hydroxylated monoclinic HfO₂ (1̄11) facet with 2.3 terminal OH and 2.3 μ-OH groups per nm², surface Hf atom (bonded to 6 O, and to O of the adsorbate; 1.6 Å below the adsorbate-free surface's top heavy atom; one of 2 alike) beside intact adsorbed Si(OEt)4, at a coverage of 0.76/nm²; PBEsol ΔSCF on r²SCAN+rVV10 geometries (remark: its lab check passed, but had no case like this; less sure for a transition metal in a compound); Hf 4f7/2 CLS relative to the substrate component -0.02 eV